When the reaction MoO2Cl2 → MoO2Cl* + Cl* at a full inhibitor layer of ethanol (bound by EtOH → C2H5O* + ½ H2; 5.7 per nm²), less one molecule per cell, on Ru(0001) (clean surface) (cell footprint 1.57 nm²) is calculated with optB88-vdW//r2SCAN+rVV10 (remark: not checked against measurements; the inhibitors move aside, over an unknown barrier; the top may be a constrained point on the way into the layer), the transition-state level, with the zero of energy at the separated reactants is -0.46 eV. We ran HSE06-D3(BJ)//r2SCAN+rVV10 on the reaction [C4H6O2]H* + RuO4 → [C4H6O2]ORuO2(OH)* at a full inhibitor layer of butanoic acid (bound by nPrCOOH + OH* → C4H7O2* + H2O; 3.4 per nm²) on amorphous SiO2 surface bearing 4.1 OH groups per nm² (cell footprint 1.45 nm²) (remark: not checked against measurements; its electronic state is in doubt; one patch of a glass that a learned potential made; the slab has a lower form) and found that its transition-state level, with the zero of energy at the separated reactants is 0.54 eV and its transition-state energy relative to the adsorbed state is 1.07 eV. When the reaction [C5H7O2]* + Ru(C6H6)(chd) → [C5H7O2]Ru(C6H6)* + chd (Ru(C6H6)(chd) = (benzene)(1,3-cyclohexadiene)ruthenium) at a full inhibitor layer of acetylacetone (enol) (bound by Hacac + NH2* → C5H7O2* + NH3; 3.4 per nm²) on amorphous Si3N4 surface with 4.3 NH2 nm⁻² and 4.3 NH nm⁻² (cell footprint 1.16 nm²) is calculated with r2SCAN+rVV10 (remark: not checked against measurements; from a constrained structure, not a true saddle; its edge-sharing tetrahedra may be unusually reactive; one patch of a glass that a learned potential made; the products lie above the transition state; the slab has a lower form), the transition-state level, with the zero of energy at the separated reactants is 2.19 eV. When the reaction O-[C4H12NSi]* + HfCpCl3 → O-Hf(C5H5)Cl2* + [C4H12NSi]Cl (HfCpCl3 = trichloro(cyclopentadienyl)hafnium) at a full inhibitor layer of bis(dimethylamino)dimethylsilane (bound by SiMe2(NMe2)2 + H* → SiC4H12N* + C2H7N; 1.7 per nm²) on amorphous HfO2 surface bearing 6.7 OH groups per nm² (cell footprint 1.19 nm²) is calculated with r2SCAN+rVV10 (remark: not checked against measurements; an unconfirmed saddle; one patch of a glass that a learned potential made), the transition-state level, with the zero of energy at the separated reactants is 1.51 eV and the transition-state energy relative to the adsorbed state is 2.06 eV.